Simulation summary

Task: estimate the r²SCAN+rVV10 result for the band of the O-C stretch of CH2 bonded to C and O (mixed with the C-C stretch of CH3 bonded to C; the 3rd highest in wavenumber of 3 such; one mode per cell) at the reacting site after the step O-H* + Hf(OEt)4 → O-Hf(OEt)3* + EtOH on hydroxylated (101) face of α-cristobalite SiO$_{2}$ with 4.9 OH nm⁻² present as single silanols (cell covering 1.6 square nanometres) (remark: not checked against measurements; the product may have lower forms).
Answer: out-of-plane IR intensity per cell 18 km/mol